Relaxed structures from a DFT study of Pt on Re's site at the I2 stacking fault on (0001) in Re (P63/mmc)

They can include metastable forms and reference structures, such as a clean host or a free molecule. Learned potentials proposed many of the starting structures, and made any amorphous part.

A guest at one site (PtRe143), relaxed in r2SCAN:
144
Lattice="8.2762 -4.7783 0 0 9.5565 0 -1.3794 -0.7964 26.7764" pbc="T T T"
Re 6.895 -3.983 2.216
Re 2.756 -1.594 2.216
Re 4.136 0.796 2.216
Re 6.895 0.795 2.217
Re -0.002 3.184 2.216
Re 2.757 3.184 2.216
Re 4.136 5.574 2.217
Re -0.002 7.963 2.216
Re 5.515 -1.593 2.252
Re 1.377 0.795 2.265
Re 5.516 3.185 2.252
Re 1.378 5.572 2.252
Re 4.133 -2.39 4.457
Re 6.901 -2.389 4.453
Re -0.002 -0.001 4.453
Re 2.766 -0.001 4.454
Re 5.519 0.008 4.456
Re 1.382 2.396 4.454
Re 4.138 2.389 4.455
Re 6.906 2.388 4.456
Re -0.003 4.774 4.457
Re 2.766 4.775 4.456
Re 5.521 4.786 4.456
Re 1.381 7.171 4.453
Re 6.895 -3.982 6.714
Re 2.756 -1.594 6.714
Re 5.515 -1.593 6.662
Re 1.377 0.795 6.659
Re 4.136 0.796 6.714
Re 6.895 0.796 6.702
Re -0.003 3.184 6.714
Re 2.757 3.183 6.714
Re 5.517 3.185 6.663
Re 1.378 5.573 6.662
Re 4.136 5.573 6.702
Re 0 7.962 6.714
Re 4.144 -2.388 8.911
Re 6.886 -2.38 8.91
Re -0.002 -0.001 8.898
Re 2.764 0 8.897
Re 5.521 -0.002 8.911
Re 1.382 2.394 8.897
Re 4.154 2.399 8.909
Re 6.896 2.39 8.91
Re 0.004 4.782 8.911
Re 2.759 4.782 8.911
Re 5.518 4.777 8.91
Re 1.382 7.153 8.91
Re 6.893 -3.985 11.145
Re 2.761 -1.595 11.147
Pt 1.379 0.796 11.137
Re 4.141 0.794 11.145
Re -0.001 3.188 11.147
Re 2.758 3.189 11.145
Re -0.005 7.962 11.145
Re 5.52 -1.595 11.177
Re 6.897 0.795 11.154
Re 5.512 3.182 11.178
Re 1.379 5.578 11.177
Re 4.137 5.576 11.154
Re 5.517 -3.189 13.377
Re 1.379 -0.797 13.385
Re 4.145 -0.8 13.38
Re 6.9 -0.796 13.377
Re -0.001 1.593 13.385
Re 2.761 1.594 13.386
Re 5.518 1.588 13.377
Re 1.38 3.99 13.38
Re 4.134 3.985 13.377
Re 6.89 3.978 13.379
Re -0.004 6.373 13.377
Re 2.761 6.373 13.377
Re 4.131 -2.39 15.616
Re 6.89 -2.388 15.629
Re -0.004 -0.003 15.619
Re 2.757 -0.003 15.627
Re 5.51 0.001 15.624
Re 1.376 2.39 15.627
Re 4.139 2.39 15.623
Re 6.899 2.39 15.624
Re -0.004 4.772 15.616
Re 2.756 4.771 15.624
Re 5.519 4.779 15.624
Re 1.377 7.161 15.629
Re 5.517 -3.183 17.847
Re 1.38 -0.795 17.842
Re 4.141 -0.797 17.846
Re 6.899 -0.795 17.847
Re 0.002 1.593 17.842
Re 2.761 1.594 17.841
Re 5.519 1.595 17.847
Re 1.38 3.984 17.846
Re 4.141 3.982 17.847
Re 6.899 3.983 17.844
Re 0.002 6.369 17.847
Re 2.761 6.372 17.847
Re 4.135 -2.39 20.091
Re 6.894 -2.39 20.072
Re -0.002 -0.001 20.091
Re 2.756 -0.001 20.071
Re 5.515 -0.001 20.075
Re 1.377 2.387 20.071
Re 4.137 2.389 20.089
Re 6.896 2.388 20.074
Re -0.002 4.776 20.091
Re 2.756 4.777 20.075
Re 5.516 4.778 20.074
Re 1.377 7.166 20.072
Re 5.522 -3.184 22.308
Re 1.385 -0.796 22.308
Re 4.141 -0.791 22.308
Re 6.896 -0.796 22.309
Re 0.003 1.597 22.308
Re 2.76 1.593 22.308
Re 5.524 1.594 22.308
Re 1.385 3.981 22.308
Re 4.142 3.987 22.308
Re 6.898 3.983 22.308
Re 0.003 6.374 22.308
Re 2.759 6.371 22.309
Re 4.136 -2.391 24.523
Re -0.003 -0.002 24.523
Re 5.514 -0.002 24.549
Re 4.135 2.387 24.525
Re -0.003 4.777 24.523
Re 2.756 4.776 24.549
Re 6.895 -2.391 24.552
Re 2.756 -0.002 24.552
Re 1.376 2.387 24.552
Re 6.894 2.387 24.551
Re 5.515 4.777 24.551
Re 1.377 7.166 24.552
Re 2.766 -3.181 26.769
Re 5.517 -3.182 26.771
Re -1.372 -0.792 26.769
Re 1.379 -0.792 26.77
Re 4.142 -0.798 26.771
Re 0.004 1.591 26.77
Re 2.766 1.597 26.77
Re 5.517 1.597 26.77
Re -1.372 3.986 26.769
Re 1.38 3.986 26.771
Re 4.141 3.98 26.77
Re 0.003 6.369 26.771

A guest at one site (PtRe143), relaxed in r2SCAN:
144
Lattice="8.2762 -4.7783 0 0 9.5565 0 -1.3794 -0.7964 26.7764" pbc="T T T"
Re 4.141 -2.388 0.013
Re 0.003 0.002 0.025
Re 4.141 2.391 0.013
Re 0.003 4.78 0.013
Re 6.889 -3.98 2.232
Re 2.754 -1.593 2.233
Re 5.52 -1.592 2.233
Re 1.384 0.799 2.233
Re 4.135 0.79 2.231
Re 6.891 0.798 2.23
Re -0.003 3.182 2.233
Re 2.752 3.186 2.231
Re 5.518 3.186 2.236
Re 1.381 5.577 2.233
Re 4.137 5.568 2.23
Re -0.003 7.956 2.232
Re 4.136 -2.386 4.436
Re 0.001 0.001 4.392
Re 4.144 2.393 4.436
Re 0.002 4.775 4.436
Re 6.9 -2.388 4.474
Re 2.76 0.001 4.474
Re 5.52 0.002 4.459
Re 1.381 2.39 4.474
Re 6.9 2.391 4.474
Re 2.761 4.779 4.459
Re 5.521 4.78 4.474
Re 1.382 7.17 4.474
Re 6.894 -3.982 6.701
Re 2.773 -1.601 6.693
Re 5.519 -1.596 6.692
Re 1.379 0.796 6.7
Re 4.134 0.794 6.693
Re 6.896 0.798 6.694
Re 0 3.202 6.693
Re 2.755 3.183 6.693
Re 5.501 3.176 6.692
Re 1.377 5.577 6.692
Re 4.14 5.573 6.694
Re -0.001 7.962 6.701
Re 4.127 -2.379 8.917
Re 6.869 -2.393 8.895
Pt 0.002 0.001 8.908
Re 2.772 0.031 8.894
Re 5.521 0.001 8.905
Re 1.413 2.385 8.894
Re 4.155 2.399 8.917
Re 6.919 2.367 8.894
Re 0.003 4.764 8.917
Re 2.762 4.781 8.905
Re 5.51 4.808 8.894
Re 1.362 7.145 8.895
Re 6.898 -3.983 11.154
Re 2.763 -1.594 11.16
Re 5.52 -1.593 11.158
Re 1.379 0.796 11.154
Re 4.137 0.793 11.158
Re 6.895 0.799 11.156
Re 0.001 3.189 11.16
Re 2.755 3.186 11.158
Re 5.512 3.182 11.16
Re 1.38 5.577 11.158
Re 4.139 5.572 11.156
Re -0.001 7.965 11.154
Re 5.513 -3.184 13.379
Re 1.385 -0.798 13.378
Re 4.137 -0.796 13.374
Re 6.898 -0.798 13.366
Re 0.001 1.599 13.378
Re 2.764 1.596 13.374
Re 5.518 1.595 13.374
Re 1.379 3.981 13.374
Re 4.14 3.982 13.374
Re 6.892 3.979 13.369
Re -0.001 6.366 13.379
Re 2.758 6.373 13.366
Re 4.133 -2.391 15.627
Re 6.894 -2.39 15.626
Re -0.003 -0.002 15.622
Re 2.755 0.001 15.626
Re 5.515 -0.002 15.628
Re 1.378 2.385 15.626
Re 4.136 2.388 15.627
Re 6.896 2.39 15.626
Re -0.004 4.775 15.627
Re 2.756 4.777 15.628
Re 5.518 4.777 15.626
Re 1.377 7.166 15.626
Re 5.519 -3.185 17.837
Re 1.381 -0.795 17.836
Re 4.14 -0.796 17.84
Re 0.002 1.594 17.836
Re 5.518 1.593 17.838
Re 1.381 3.983 17.84
Re 4.139 3.982 17.838
Re 0.002 6.372 17.837
Re 6.898 -0.796 17.854
Re 2.761 1.594 17.855
Re 6.897 3.982 17.854
Re 2.76 6.372 17.854
Re 4.137 -2.389 20.082
Re 6.894 -2.393 20.081
Re 0.001 0 20.078
Re 2.755 -0.004 20.08
Re 5.513 0 20.08
Re 1.375 2.388 20.08
Re 4.139 2.39 20.083
Re 6.895 2.386 20.081
Re 0 4.777 20.082
Re 2.757 4.774 20.08
Re 5.514 4.778 20.081
Re 1.374 7.167 20.081
Re 5.519 -3.185 22.317
Re 1.381 -0.794 22.316
Re 4.141 -0.794 22.313
Re 6.899 -0.796 22.292
Re 0.003 1.593 22.316
Re 2.761 1.594 22.293
Re 5.52 1.594 22.316
Re 1.382 3.983 22.313
Re 4.141 3.984 22.316
Re 6.899 3.983 22.285
Re 0.002 6.372 22.317
Re 2.76 6.372 22.292
Re 4.132 -2.393 24.542
Re 6.894 -2.387 24.545
Re -0.006 -0.004 24.547
Re 2.755 0.001 24.545
Re 5.517 -0.004 24.545
Re 1.379 2.386 24.545
Re 4.13 2.385 24.543
Re 6.893 2.392 24.548
Re -0.006 4.775 24.542
Re 2.755 4.779 24.545
Re 5.518 4.774 24.548
Re 1.38 7.164 24.545
Re 5.52 -3.183 26.756
Re 1.382 -0.795 26.756
Re 4.141 -0.795 26.763
Re 0.003 1.594 26.756
Re 5.52 1.595 26.757
Re 1.382 3.984 26.763
Re 4.141 3.983 26.757
Re 0.003 6.372 26.756

A guest at one site (PtRe143), relaxed in r2SCAN:
144
Lattice="8.2762 -4.7783 0 0 9.5565 0 -1.3794 -0.7964 26.7764" pbc="T T T"
Re 6.895 -3.983 2.248
Re 2.756 -1.594 2.248
Re 5.517 -1.595 2.218
Re 1.376 0.794 2.199
Re 4.135 0.795 2.249
Re 6.894 0.795 2.237
Re -0.003 3.183 2.248
Re 2.756 3.183 2.249
Re 5.512 3.182 2.218
Re 1.377 5.576 2.218
Re 4.136 5.573 2.237
Re -0.002 7.963 2.248
Re 4.137 -2.387 4.455
Re 6.886 -2.381 4.451
Re 0 0 4.455
Re 2.763 0 4.455
Re 5.517 0.003 4.456
Re 1.381 2.393 4.455
Re 4.153 2.398 4.452
Re 6.902 2.391 4.455
Re 0.002 4.776 4.455
Re 2.761 4.776 4.456
Re 5.522 4.782 4.455
Re 1.381 7.154 4.451
Re 6.89 -4.011 6.69
Re 2.783 -1.584 6.689
Re 5.533 -1.603 6.698
Pt 1.378 0.796 6.69
Re 4.142 0.767 6.688
Re 6.895 0.795 6.686
Re 0.02 3.202 6.689
Re 2.735 3.203 6.688
Re 5.498 3.175 6.698
Re 1.378 5.593 6.698
Re 4.136 5.574 6.686
Re -0.028 7.972 6.69
Re 4.137 -2.387 8.903
Re 6.892 -2.383 8.91
Re -0.006 -0.003 8.903
Re 2.768 -0.002 8.904
Re 5.518 0.003 8.904
Re 1.382 2.399 8.904
Re 4.149 2.395 8.91
Re 6.902 2.391 8.904
Re 0.002 4.777 8.903
Re 2.762 4.777 8.904
Re 5.522 4.782 8.904
Re 1.382 7.16 8.91
Re 6.899 -3.983 11.144
Re 2.757 -1.589 11.145
Re 4.134 0.796 11.145
Re 0.002 3.182 11.145
Re 2.757 3.182 11.145
Re 0 7.966 11.144
Re 5.523 -1.596 11.154
Re 1.38 0.797 11.186
Re 6.897 0.797 11.157
Re 5.511 3.182 11.155
Re 1.379 5.581 11.154
Re 4.138 5.574 11.157
Re 5.518 -3.186 13.376
Re 1.379 -0.797 13.375
Re 4.138 -0.796 13.37
Re 6.898 -0.797 13.374
Re -0.001 1.593 13.375
Re 2.76 1.594 13.376
Re 5.517 1.593 13.376
Re 1.38 3.981 13.37
Re 4.138 3.981 13.376
Re 6.897 3.982 13.369
Re 0 6.372 13.376
Re 2.759 6.372 13.374
Re 4.136 -2.391 15.63
Re 6.894 -2.39 15.626
Re -0.002 -0.001 15.629
Re 2.756 -0.001 15.621
Re 5.515 -0.002 15.624
Re 1.377 2.388 15.621
Re 4.136 2.388 15.632
Re 6.894 2.388 15.624
Re -0.002 4.777 15.63
Re 2.756 4.777 15.624
Re 5.515 4.776 15.624
Re 1.377 7.165 15.626
Re 5.52 -3.185 17.842
Re 1.382 -0.796 17.842
Re 4.14 -0.794 17.842
Re 6.898 -0.796 17.843
Re 0.002 1.594 17.842
Re 2.76 1.593 17.844
Re 5.521 1.593 17.843
Re 1.383 3.983 17.842
Re 4.14 3.984 17.843
Re 6.898 3.982 17.843
Re 0.001 6.373 17.842
Re 2.76 6.372 17.843
Re 4.137 -2.391 20.073
Re 6.895 -2.391 20.088
Re -0.001 -0.001 20.071
Re 2.756 -0.001 20.087
Re 5.515 -0.002 20.084
Re 1.377 2.387 20.087
Re 4.137 2.388 20.074
Re 6.895 2.388 20.087
Re -0.002 4.778 20.073
Re 2.756 4.777 20.084
Re 5.516 4.777 20.087
Re 1.377 7.167 20.088
Re 5.518 -3.183 22.308
Re 1.38 -0.794 22.308
Re 4.141 -0.797 22.308
Re 6.902 -0.793 22.307
Re 0.003 1.592 22.308
Re 2.764 1.596 22.306
Re 5.518 1.595 22.308
Re 1.381 3.985 22.308
Re 4.141 3.981 22.308
Re 6.902 3.985 22.308
Re 0.003 6.37 22.308
Re 2.764 6.374 22.307
Re 6.894 -2.391 24.538
Re 2.756 -0.002 24.538
Re 5.515 -0.002 24.54
Re 1.377 2.388 24.538
Re 6.893 2.387 24.539
Re 2.755 4.777 24.54
Re 5.514 4.776 24.539
Re 1.377 7.166 24.538
Re 4.135 -2.391 24.558
Re -0.003 -0.002 24.572
Re 4.135 2.387 24.558
Re -0.003 4.777 24.558
Re 2.757 -3.185 26.772
Re 5.521 -3.184 26.771
Re -1.379 -0.796 26.769
Re 1.386 -0.796 26.769
Re 4.141 -0.79 26.771
Re 0.003 1.598 26.769
Re 2.761 1.594 26.772
Re 5.525 1.593 26.772
Re -1.38 3.98 26.772
Re 1.386 3.981 26.771
Re 4.142 3.988 26.772
Re 0.003 6.374 26.771

A guest at one site (PtRe143), relaxed in r2SCAN:
144
Lattice="8.2762 -4.7783 0 0 9.5565 0 -1.3794 -0.7964 26.7764" pbc="T T T"
Re 6.889 -4.012 2.229
Re 2.782 -1.583 2.23
Re 5.531 -1.603 2.227
Pt 1.377 0.795 2.226
Re 4.141 0.767 2.229
Re 6.895 0.794 2.228
Re 0.02 3.201 2.23
Re 2.735 3.203 2.229
Re 5.498 3.174 2.227
Re 1.377 5.592 2.227
Re 4.135 5.574 2.228
Re -0.03 7.972 2.229
Re 0 0 4.448
Re 2.764 0 4.448
Re 1.382 2.394 4.448
Re 4.138 -2.386 4.451
Re 6.888 -2.382 4.456
Re 5.517 0.003 4.452
Re 4.151 2.397 4.456
Re 6.902 2.392 4.451
Re 0.002 4.776 4.451
Re 2.761 4.776 4.452
Re 5.523 4.782 4.451
Re 1.381 7.156 4.456
Re 6.896 -3.983 6.674
Re 2.757 -1.593 6.674
Re 5.519 -1.595 6.693
Re 1.378 0.795 6.728
Re 4.135 0.795 6.674
Re 6.896 0.795 6.686
Re -0.002 3.184 6.674
Re 2.756 3.184 6.674
Re 5.512 3.182 6.693
Re 1.378 5.577 6.693
Re 4.137 5.574 6.686
Re -0.002 7.964 6.674
Re 4.138 -2.389 8.905
Re 6.9 -2.388 8.904
Re 0 0 8.907
Re 2.764 0 8.907
Re 5.52 0.004 8.904
Re 1.382 2.394 8.907
Re 4.14 2.39 8.903
Re 6.902 2.39 8.904
Re 0.001 4.778 8.905
Re 2.764 4.778 8.904
Re 5.521 4.782 8.904
Re 1.382 7.169 8.904
Re 5.516 -1.592 11.15
Re 1.379 0.796 11.138
Re 1.379 5.573 11.15
Re 6.895 -3.982 11.161
Re 2.759 -1.593 11.162
Re 4.139 0.797 11.161
Re 6.897 0.796 11.156
Re 0 3.186 11.162
Re 2.76 3.186 11.161
Re 5.518 3.186 11.15
Re 4.138 5.575 11.156
Re -0.001 7.962 11.161
Re 5.517 -3.184 13.375
Re 1.379 -0.794 13.373
Re 4.139 -0.795 13.377
Re 6.896 -0.797 13.375
Re 0.001 1.591 13.373
Re 2.759 1.593 13.375
Re 5.519 1.594 13.375
Re 1.381 3.982 13.377
Re 4.14 3.983 13.375
Re 6.896 3.981 13.377
Re 0.001 6.37 13.375
Re 2.758 6.371 13.375
Re 4.136 -2.392 15.625
Re 6.896 -2.391 15.63
Re -0.002 -0.001 15.622
Re 2.756 -0.002 15.631
Re 5.515 -0.001 15.628
Re 1.377 2.388 15.631
Re 4.135 2.387 15.625
Re 6.895 2.388 15.631
Re -0.003 4.778 15.625
Re 2.757 4.776 15.628
Re 5.515 4.777 15.631
Re 1.377 7.167 15.63
Re 5.518 -3.184 17.844
Re 1.38 -0.794 17.846
Re 4.141 -0.796 17.845
Re 6.899 -0.795 17.844
Re 0.002 1.592 17.846
Re 2.761 1.594 17.844
Re 5.518 1.595 17.845
Re 1.381 3.984 17.845
Re 4.14 3.982 17.845
Re 6.899 3.983 17.846
Re 0.002 6.371 17.844
Re 2.761 6.372 17.844
Re 4.136 -2.391 20.09
Re 6.895 -2.39 20.079
Re -0.002 -0.001 20.104
Re 2.757 -0.001 20.079
Re 5.515 -0.002 20.082
Re 1.377 2.389 20.079
Re 4.135 2.388 20.091
Re 6.894 2.388 20.079
Re -0.003 4.777 20.09
Re 2.756 4.777 20.082
Re 5.515 4.776 20.079
Re 1.377 7.167 20.079
Re 5.52 -3.184 22.311
Re 1.384 -0.796 22.307
Re 4.14 -0.792 22.31
Re 6.897 -0.798 22.31
Re 0.003 1.596 22.307
Re 2.761 1.594 22.312
Re 5.523 1.594 22.31
Re 1.385 3.981 22.31
Re 4.142 3.986 22.31
Re 6.897 3.982 22.309
Re 0.003 6.372 22.311
Re 2.758 6.372 22.31
Re 4.137 -2.392 24.54
Re -0.003 -0.002 24.516
Re 5.514 -0.002 24.548
Re 4.132 2.385 24.54
Re -0.003 4.779 24.54
Re 2.755 4.776 24.548
Re 6.893 -2.392 24.559
Re 2.754 -0.002 24.559
Re 1.375 2.386 24.559
Re 6.894 2.388 24.559
Re 5.515 4.777 24.559
Re 1.375 7.166 24.559
Re 2.757 -3.183 26.771
Re 5.508 -3.177 26.767
Re -1.38 -0.797 26.773
Re 1.386 -0.797 26.774
Re 4.138 -0.792 26.771
Re 0.003 1.598 26.774
Re 2.774 1.601 26.766
Re 5.524 1.595 26.771
Re -1.378 3.98 26.771
Re 1.383 3.98 26.771
Re 4.143 3.987 26.771
Re 0.003 6.359 26.767

A guest at one site (PtRe143), relaxed in r2SCAN:
144
Lattice="8.2762 -4.7783 0 0 9.5565 0 -1.3794 -0.7964 26.7764" pbc="T T T"
Re 6.891 -3.981 2.223
Re 2.768 -1.6 2.229
Re 5.52 -1.595 2.226
Re 1.381 0.797 2.223
Re 4.134 0.792 2.225
Re 6.894 0.799 2.226
Re -0.002 3.197 2.229
Re 2.752 3.184 2.225
Re 5.504 3.178 2.23
Re 1.379 5.577 2.226
Re 4.139 5.571 2.226
Re -0.002 7.958 2.223
Re 6.9 -2.388 4.44
Re 2.76 0.001 4.44
Re 1.381 2.389 4.44
Re 6.9 2.392 4.44
Re 5.521 4.779 4.44
Re 1.382 7.17 4.44
Re 4.138 -2.386 4.454
Re 0.002 0.001 4.479
Re 5.52 0.002 4.451
Re 4.144 2.392 4.454
Re 0.002 4.777 4.454
Re 2.762 4.78 4.451
Re 6.894 -3.982 6.69
Re 2.758 -1.594 6.687
Re 5.518 -1.593 6.688
Re 1.38 0.797 6.689
Re 4.136 0.793 6.688
Re 6.893 0.798 6.688
Re -0.002 3.186 6.687
Re 2.755 3.185 6.688
Re 5.516 3.184 6.686
Re 1.379 5.576 6.688
Re 4.137 5.571 6.688
Re -0.001 7.961 6.69
Re 4.141 -2.388 8.902
Re 6.899 -2.387 8.907
Re 0.002 0.001 8.89
Re 2.762 0.002 8.908
Re 5.52 0.001 8.906
Re 1.382 2.391 8.908
Re 4.141 2.391 8.9
Re 6.899 2.39 8.908
Re 0.003 4.78 8.902
Re 2.761 4.78 8.906
Re 5.519 4.779 8.908
Re 1.382 7.168 8.907
Re 6.897 -3.982 11.156
Re 2.759 -1.592 11.157
Re 5.516 -1.594 11.158
Re 1.38 0.796 11.157
Re 4.138 0.796 11.157
Re 6.896 0.796 11.158
Re 0.001 3.185 11.157
Re 2.759 3.186 11.157
Re 5.516 3.185 11.158
Re 1.378 5.574 11.158
Re 4.138 5.574 11.158
Re 0 7.964 11.156
Re 5.518 -3.187 13.381
Re 1.379 -0.796 13.381
Re 4.138 -0.796 13.379
Re 6.897 -0.797 13.372
Re 0 1.593 13.381
Re 2.759 1.593 13.372
Re 5.518 1.593 13.381
Re 1.38 3.982 13.379
Re 4.139 3.982 13.381
Re 6.896 3.981 13.367
Re -0.001 6.372 13.381
Re 2.758 6.372 13.372
Re 4.134 -2.392 15.627
Re 6.894 -2.389 15.627
Re -0.004 -0.002 15.63
Re 2.756 0 15.628
Re 5.516 -0.002 15.628
Re 1.378 2.386 15.628
Re 4.133 2.386 15.628
Re 6.894 2.39 15.629
Re -0.004 4.776 15.627
Re 2.756 4.778 15.628
Re 5.517 4.776 15.629
Re 1.378 7.165 15.627
Re 5.519 -3.185 17.839
Re 1.381 -0.795 17.839
Re 4.14 -0.796 17.845
Re 0.002 1.594 17.839
Re 5.518 1.593 17.84
Re 1.38 3.983 17.845
Re 4.139 3.982 17.84
Re 0.002 6.372 17.839
Re 6.898 -0.795 17.857
Re 2.76 1.593 17.858
Re 6.898 3.983 17.872
Re 2.76 6.372 17.857
Re 4.139 -2.389 20.084
Re 6.894 -2.392 20.085
Re 0.002 0.001 20.084
Re 2.755 -0.005 20.084
Re 5.512 0.001 20.083
Re 1.373 2.389 20.084
Re 4.137 2.389 20.086
Re 6.895 2.384 20.083
Re 0 4.779 20.084
Re 2.757 4.773 20.083
Re 5.512 4.779 20.083
Re 1.376 7.166 20.085
Re 5.521 -3.184 22.326
Re 1.381 -0.794 22.327
Re 4.14 -0.795 22.314
Re 6.899 -0.799 22.301
Re 0.003 1.593 22.327
Re 2.765 1.596 22.301
Re 5.521 1.595 22.326
Re 1.382 3.983 22.314
Re 4.142 3.984 22.326
Re 6.899 3.983 22.266
Re 0.003 6.373 22.326
Re 2.757 6.374 22.301
Re 4.138 -2.393 24.544
Re 6.894 -2.377 24.541
Re -0.001 -0.001 24.55
Re 2.753 -0.004 24.545
Re 5.515 0.002 24.544
Re 1.373 2.386 24.545
Re 4.122 2.38 24.541
Re -0.003 4.78 24.544
Re 2.759 4.775 24.544
Re 1.389 7.159 24.541
Re 6.894 2.385 24.55
Re 5.512 4.778 24.55
Re 2.746 -3.174 26.773
Re 5.494 -3.194 26.766
Pt -1.377 -0.795 26.774
Re 1.388 -0.766 26.766
Re 4.142 -0.795 26.769
Re 0.031 1.585 26.766
Re 2.778 1.604 26.774
Re 5.543 1.575 26.767
Re -1.376 3.965 26.773
Re 1.382 3.985 26.769
Re 4.135 4.012 26.767
Re -0.019 6.355 26.766
